First-principles data

AlNbTi (space group Imma, no. 74), at the lattice parameters of NbVAl by HSE06 → computed Eg 0.00 eV
La6SbAs2Te3 (space group C2/m) by PBEsol → longitudinal sound velocity vl (polycrystalline) 4.097 km/s, speed of sound (shear waves, polycrystal) 2.272 km/s, Debye temperature ΘD from the average sound velocity 238.8 K
CoCuEr (space group Imma, no. 74) by PBEsol → mean atomic volume 14.9 Å^3/atom
BaTaNbO6 (space group Cm) by PBEsol (remark: doubtful) → hole effective mass (harmonic mean over directions) 1.299 mₑ